Computed values

BBaC7 (P-6m2, no. 187) by DFT-r2SCAN => ρ_calc 3.29 g/cm3, crystal binding energy relative to isolated atoms 7.02 eV atom⁻¹, density of states at the Fermi level 0.21 per eV per atom
BaPtSi (P213) by DFT-r2SCAN => ρ_calc 8.04 g/cm3, E_hull (compound itself excluded from the hull) -170 meV/atom, crystal binding energy relative to isolated atoms 5.21 eV atom⁻¹, density of states at the Fermi level 0.21 per eV per atom
Hg2NbCl7 (mercury niobium chloride) (Cc, no. 9) by DFT-r2SCAN => ρ_calc 4.35 g/cm3, E_hull (compound itself excluded from the hull) 15 meV/atom, crystal binding energy relative to isolated atoms 2.82 eV atom⁻¹
BaPtP (P-6m2) by r2SCAN+rVV10 => ρ_calc 8.41 g/cm3, E_hull (compound itself excluded from the hull) 77 meV/atom, crystal binding energy relative to isolated atoms 5.14 eV atom⁻¹, density of states at the Fermi level 0.45 per eV per atom
Co4BeGaSi2 (R-3m) by DFT-r2SCAN => ρ_calc 7.52 g/cm3, crystal binding energy relative to isolated atoms 4.72 eV atom⁻¹, density of states at the Fermi level 0.294 per eV per atom
Na2NiTe2 (sodium nickel telluride) (Cmc21, no. 36) by DFT-r2SCAN => ρ_calc 4.55 g/cm3, E_hull (compound itself excluded from the hull) 84 meV/atom, crystal binding energy relative to isolated atoms 2.94 eV atom⁻¹
intermetallic La2NiPt (Amm2, no. 38) by DFT-r2SCAN => ρ_calc 9.13 g/cm3, E_hull (compound itself excluded from the hull) 8 meV/atom, crystal binding energy relative to isolated atoms 5.31 eV atom⁻¹, density of states at the Fermi level 0.76 per eV per atom
intermetallic CsRh2Bi2 (I4/mmm, no. 139) by DFT-r2SCAN => ρ_calc 8.53 g/cm3, E_hull (compound itself excluded from the hull) -37 meV/atom, crystal binding energy relative to isolated atoms 3.55 eV atom⁻¹, density of states at the Fermi level 0.33 per eV per atom
As4Hg3O12 (P-31m, no. 162) by r2SCAN+rVV10 => ρ_calc 7.04 g/cm3, E_hull (compound itself excluded from the hull) 0 meV/atom, crystal binding energy relative to isolated atoms 3.71 eV atom⁻¹
As4O7 (R-3m, no. 166) by r2SCAN+D4 => ρ_calc 4.07 g/cm3, E_hull (compound itself excluded from the hull) 33 meV/atom
intermetallic Nb5Pt3 (Pmn21, no. 31) by DFT-r2SCAN => ρ_calc 12.93 g/cm3, E_hull (compound itself excluded from the hull) 69 meV/atom, crystal binding energy relative to isolated atoms 6.66 eV atom⁻¹, density of states at the Fermi level 0.93 per eV per atom
S4Sb2SeSn (C2/m, no. 12), no spin by r2SCAN+rVV10 => ρ_calc 4.84 g/cm3, crystal binding energy relative to isolated atoms 3.38 eV atom⁻¹
K2ReP2 (potassium rhenium phosphide) (Ibam, no. 72) by r2SCAN+rVV10 => ρ_calc 4.03 g/cm3, E_hull (compound itself excluded from the hull) -7 meV/atom, crystal binding energy relative to isolated atoms 3.87 eV atom⁻¹, density of states at the Fermi level 0.49 per eV per atom
ordered Rb0.8K0.2F (I4/m, no. 87) by DFT-r2SCAN => ρ_calc 3.65 g/cm3, crystal binding energy relative to isolated atoms 3.70 eV atom⁻¹
Mg4Pt3Sb4 (magnesium platinum antimonide) (P-43m, no. 215) by DFT-r2SCAN => ρ_calc 7.93 g/cm3, crystal binding energy relative to isolated atoms 3.78 eV atom⁻¹, density of states at the Fermi level 0.341 per eV per atom
intermetallic LiBaSn3 (Pnma, no. 62) by DFT-r2SCAN => ρ_calc 5.74 g/cm3, E_hull (compound itself excluded from the hull) 32 meV/atom, crystal binding energy relative to isolated atoms 3.20 eV atom⁻¹, density of states at the Fermi level 0.25 per eV per atom
Ba2Au4H (barium gold hydride) (P-6m2, no. 187) by DFT-r2SCAN => ρ_calc 10.15 g/cm3, E_hull (compound itself excluded from the hull) 43 meV/atom, crystal binding energy relative to isolated atoms 3.54 eV atom⁻¹, density of states at the Fermi level 0.22 per eV per atom
AlSnF5 (aluminum tin fluoride) (P4, no. 75) by DFT-r2SCAN => ρ_calc 4.06 g/cm3, E_hull (compound itself excluded from the hull) 39 meV/atom, crystal binding energy relative to isolated atoms 4.81 eV atom⁻¹
LiCuAs (lithium copper arsenide) (P4/nmm, no. 129) by DFT-r2SCAN => ρ_calc 5.29 g/cm3, E_hull (compound itself excluded from the hull) -17 meV/atom, crystal binding energy relative to isolated atoms 3.22 eV atom⁻¹, density of states at the Fermi level 0.33 per eV per atom
Ni4Be3Ge (nickel beryllium germanide) (Im-3m, no. 229) by DFT-r2SCAN => ρ_calc 7.16 g/cm3, crystal binding energy relative to isolated atoms 4.58 eV atom⁻¹, density of states at the Fermi level 0.569 per eV per atom
Th2SnN2S2 (R-3m) by DFT-r2SCAN => ρ_calc 7.63 g/cm3, E_hull (compound itself excluded from the hull) 47 meV/atom, crystal binding energy relative to isolated atoms 6.09 eV atom⁻¹
intermetallic Ca2MgTl3 (P-3m1, no. 164) by DFT-PBEsol => ρ_calc 7.55 g/cm3, density of states at the Fermi level 0.45 per eV per atom
Mn2FeP2 (P-4m2) by DFT-r2SCAN => ρ_calc 5.78 g/cm3, E_hull (compound itself excluded from the hull) 90 meV/atom, crystal binding energy relative to isolated atoms 4.03 eV atom⁻¹, density of states at the Fermi level 0.34 per eV per atom
ordered LiBa0.75Sr0.25F3 (Im-3m, no. 229) by DFT-PBEsol => ρ_calc 5.20 g/cm3